DFT results

With PET-MAD-S 1.6 (machine-learned potential), we obtain for triclinic Ba8SnGe3P8 (P1) a formation enthalpy of -1.03 eV/atom.

Calculations on a (010) slab of orthorhombic ordered Sn0.25Si0.75 (Imm2) (19.8 Å layer with hydrogen surface passivation) with N12-SX yield an ionization potential (IP) of 4.53 eV.